DFT results

Experimentally, undoped CuYO2 (phase not stated) has an optical gap of 3.5 eV. When cobalt substituting for copper (CoCu) in delafossite CuYO2 (No. 166) (1 in 7) is calculated with M05, the calculated maximum gap around the Fermi energy is 3.556 eV, the calculated energy gap between occupied and unoccupied states is 3.556 eV, the total spin moment ms of the cell is 2 μ_B and the largest atomic spin magnetic moment is 2.094 μ_B. We ran hybrid DFT (HSE06) on sulfur substituting for arsenic (SAs) (8-fold site) in Rh5Nb4As5 (No. 82) (1 in 15) and found that its calculated maximum gap around the Fermi energy is 1.440 eV and its calculated energy gap between occupied and unoccupied states is 0.000 eV. When CaAsSe3 (P1) is calculated with hybrid DFT (HSE06), the calculated maximum gap around the Fermi energy is 1.481 eV and the calculated energy gap between occupied and unoccupied states is 1.481 eV. We ran RS-DDH on ZnCd2SSe2 (No. 36) and found that its calculated maximum gap around the Fermi energy is 2.090 eV and its calculated energy gap between occupied and unoccupied states is 2.090 eV. In the lab, SnCa2S4 (orthorhombic) shows a band gap of 2.32 eV. When SnCa2S4 (No. 55) is calculated with LAK, the calculated maximum gap around the Fermi energy is 1.423 eV and the calculated energy gap between occupied and unoccupied states is 1.423 eV. When a neutral Li-on-Te antisite in Li3HTeO4 (P21/m) (36-atom cell) is calculated with DD-r2SCANH (remark: doubtful), the calculated maximum gap around the Fermi energy is 4.009 eV. We ran rVV10 on sulfur substituting for bromine (SBr) in HPbSeBr (No. 12) (1 in 6) and found that its calculated maximum gap around the Fermi energy is 1.485 eV and its calculated energy gap between occupied and unoccupied states is 0.000 eV. When SrNa2O2 (No. 164) is calculated with hybrid DFT (HSE06), the calculated maximum gap around the Fermi energy is 4.276 eV and the calculated energy gap between occupied and unoccupied states is 4.276 eV. We ran DFT (r2SCAN) on antimony substituting for bismuth (SbBi) in BiYMg2O6 (No. 146) (1 in 4) and found that its calculated maximum gap around the Fermi energy is 2.496 eV and its calculated energy gap between occupied and unoccupied states is 2.496 eV. We ran PBE0-1/3 on a neutral vacant tellurium site (VTe) in Na2SiTeO6 (No. 146) (40-atom cell) and found that its calculated maximum gap around the Fermi energy is 4.006 eV, its calculated energy gap between occupied and unoccupied states is 4.006 eV, its total spin moment ms of the cell is 6 μ_B and its largest atomic spin magnetic moment is 0.771 μ_B. When V2Gd5O12 (No. 5) is calculated with hybrid DFT (HSE06) (remark: doubtful), the calculated maximum gap around the Fermi energy is 2.316 eV. Experiment gives undoped GeO2 (rutile, P42/mnm) a band gap of 4.68 eV. We ran hybrid DFT (HSE06) on Cd substituting for Ge in α-cristobalite GeO2 (P41212) (6.25% Cd) and found that its calculated maximum gap around the Fermi energy is 3.244 eV, its calculated energy gap between occupied and unoccupied states is 1.074 eV, its total spin moment ms of the cell is 2 μ_B and its largest atomic spin magnetic moment is 0.403 μ_B. We ran LC-ωPBE on a neutral vacant zinc site (VZn) in ZnLaPS (No. 166) (32-atom cell) (remark: doubtful) and found that its calculated maximum gap around the Fermi energy is 3.678 eV, its total spin moment ms of the cell is 2 μ_B and its largest atomic spin magnetic moment is 0.359 μ_B. We ran rVV10 on a neutral sulfur self-interstitial (S_i) in GeBi4S7 (No. 8) (36-atom cell) and found that its calculated maximum gap around the Fermi energy is 0.720 eV and its calculated energy gap between occupied and unoccupied states is 0.720 eV. When zinc substituting for indium (ZnIn) (site 1 of 3) in Al2In5As7 (No. 119) (1 in 10) is calculated with hybrid DFT (HSE06), the calculated maximum gap around the Fermi energy is 0.834 eV and the calculated energy gap between occupied and unoccupied states is 0.000 eV. We ran RS-DDH on Ba2TiPbO6 (Fm-3m) and found that its calculated maximum gap around the Fermi energy is 3.019 eV and its calculated energy gap between occupied and unoccupied states is 3.019 eV. We ran DFT (r2SCAN) on germanium substituting for antimony (GeSb) (site 3 of 3) in AlGa2AsSb2 (No. 3) (1 in 8) and found that its calculated maximum gap around the Fermi energy is 0.636 eV and its calculated energy gap between occupied and unoccupied states is 0.000 eV. We ran r2SCANh on a neutral vacant sulfur site (VS) (next to 4 Hg) in Hg2CdS3 (No. 119) (30-atom cell) and found that its calculated maximum gap around the Fermi energy is 1.586 eV and its calculated energy gap between occupied and unoccupied states is 1.586 eV. When Ba substituting for K in K2CuSb (Cmcm) (1 in 16) is calculated with DFT (r2SCAN), the calculated maximum gap around the Fermi energy is 0.921 eV and the calculated energy gap between occupied and unoccupied states is 0.000 eV. We ran DFT-PBEsol on Ba substituting for Ca in CaWO4 (I41/a) (25% Ba) and found that its calculated maximum gap around the Fermi energy is 4.211 eV and its calculated energy gap between occupied and unoccupied states is 4.211 eV. In the lab, undoped GeSe2 (amorphous, glass) shows an optical gap of 2.24 eV (approximate). We ran hybrid DFT (HSE06) on beryllium substituting for germanium (BeGe) (site 2 of 2) in germanium diselenide (No. 43) (1 in 12) and found that its calculated maximum gap around the Fermi energy is 2.196 eV and its calculated energy gap between occupied and unoccupied states is 2.196 eV. We ran hybrid DFT (HSE06) on aluminium vanadate (No. 216) and found that its calculated maximum gap around the Fermi energy is 4.947 eV and its calculated energy gap between occupied and unoccupied states is 4.947 eV. We ran DFT-PBEsol on a neutral vacant fluorine site (VF) in potassium tetrafluorobromate(III) (No. 140) (24-atom cell) and found that its calculated maximum gap around the Fermi energy is 1.770 eV and its calculated energy gap between occupied and unoccupied states is 0.875 eV. As measured, undoped MgTe (β, wurtzite, P63mc) has a band gap of 3.49 eV (direct). When molybdenum substituting for magnesium (MoMg) in wurtzite magnesium telluride (1 in 24) is calculated with hybrid DFT (HSE06) (remark: doubtful), the calculated maximum gap around the Fermi energy is 1.305 eV. When neutral strontium on the sodium site (SrNa) (site 1 of 2) in SnSrNa2Cl6 (No. 146) (30-atom cell) is calculated with hybrid DFT (HSE06), the calculated maximum gap around the Fermi energy is 2.213 eV, the calculated energy gap between occupied and unoccupied states is 1.800 eV, the total spin moment ms of the cell is 1 μ_B and the largest atomic spin magnetic moment is 0.397 μ_B. When a neutral Hf vacancy (site 4 of 5) in Hf5ZrN4O6 (Cm) (32-atom cell) is calculated with B3LYP, the calculated maximum gap around the Fermi energy is 2.290 eV, the calculated energy gap between occupied and unoccupied states is 1.328 eV, the total spin moment ms of the cell is 4 μ_B and the largest atomic spin magnetic moment is 1.291 μ_B. Experimentally, undoped SnO2 (P42/mnm) has a band gap of 3.5 eV (approximate). We ran DD-r2SCANH on P substituting for O in rutile SnO2 (P42/mnm) (12.5% P) and found that its calculated maximum gap around the Fermi energy is 1.655 eV, its calculated energy gap between occupied and unoccupied states is 1.655 eV, its total spin moment ms of the cell is 1 μ_B and its largest atomic spin magnetic moment is 0.582 μ_B. When PdGeS3 (C2/m) is calculated with HISS+SOC, the calculated maximum gap around the Fermi energy is 2.754 eV and the calculated energy gap between occupied and unoccupied states is 2.754 eV. We ran DFT-PBEsol on selenium substituting for tellurium (SeTe) in InCuSiTe4 (No. 82) (1 in 20) and found that its calculated maximum gap around the Fermi energy is 0.904 eV and its calculated energy gap between occupied and unoccupied states is 0.904 eV. We ran DFT (LDA) on Y2H2BrI3 (P3m1) and found that its calculated maximum gap around the Fermi energy is 2.759 eV and its calculated energy gap between occupied and unoccupied states is 2.759 eV. We ran DD-RSH-CAM on Nb3HfO6 (No. 148) and found that its calculated maximum gap around the Fermi energy is 2.422 eV and its calculated energy gap between occupied and unoccupied states is 2.422 eV. We ran M06-SX on sulfur substituting for oxygen (S_O) (site 4 of 4) in VTi3O8 (No. 10) (1 in 32) and found that its calculated maximum gap around the Fermi energy is 2.673 eV, its calculated energy gap between occupied and unoccupied states is 2.673 eV, its total spin moment ms of the cell is 4 μ_B and its largest atomic spin magnetic moment is 1.056 μ_B.